Simulation summary

- 4H-SiC (P63mc) with Sn on 2.78% of the C sites (1.3×10²¹ cm⁻³), periodic array of neutral dopants, site beside 4 Si (hexagonal), at the undoped r2SCAN lattice, site symmetry 3m, no spin-orbit coupling: HSE06 on r2SCAN geometries (remark: not checked against measurements; another form is close in energy, and other methods may prefer it; the valence band edge is ill-defined) calculated mean energy of the lowest Sn p level in the gap (above the valence band edge) 0.150 eV, calculated bottom of the lowest Sn p level in the gap (above the valence band edge) 0.15 eV, calculated top of the lowest Sn p level in the gap (above the valence band edge) 0.15 eV, filling of the lowest Sn p level in the gap 100 %, share on Sn of the lowest Sn p level in the gap 38 %
- 4H-SiC (P63mc) with Sn on 1.56% of the C sites (7.6×10²⁰ cm⁻³), periodic array of neutral dopants, site beside 4 Si (hexagonal), at the undoped r2SCAN lattice, site symmetry 3m, no spin-orbit coupling: HSE06 on r2SCAN geometries (remark: not checked against measurements; another form is close in energy, and other methods may prefer it) calculated mean energy of the lowest Sn p level in the gap (above the valence band edge) 0.660 eV, calculated bottom of the lowest Sn p level in the gap (above the valence band edge) 0.62 eV, calculated top of the lowest Sn p level in the gap (above the valence band edge) 0.71 eV, filling of the lowest Sn p level in the gap 100 %, share on Sn of the lowest Sn p level in the gap 34 %
- 4H-SiC (space group P6₃mc) in which Sn replaces 6.25% of the C atoms (3.0×10²¹ cm⁻³), neutral dopants periodically arranged on hexagonal sites (4 Si neighbors, symmetry 3m), undoped lattice constants from r2SCAN, SOC omitted: TASK on r2SCAN geometries (remark: not checked against measurements; another form is close in energy, and other methods may prefer it; the doped cell is a semimetal) calculated mean energy of the lowest Sn p level in the gap (above the valence band edge) 1.46 eV, calculated bottom of the lowest Sn p level in the gap (above the valence band edge) 0.78 eV, calculated top of the lowest Sn p level in the gap (above the valence band edge) 2.13 eV, filling of the lowest Sn p level in the gap 100 %, share on Sn of the lowest Sn p level in the gap 36 %